DFT results

Crystal & Case & Method & r(Al–Br) for the bond made in the reaction [Å] & Aluminum-bromine bond order from Mayer analysis for the bond that the reaction forms \\
\hline
pre-reactive complex for gas-phase ligand exchange between TaH$_3$Br$_2$ and AlH$_3$ to form TaH$_4$Br and AlH$_2$Br & total electron spin 0 & ωB97X-D3(BJ) & 4.40 & 0.00 \\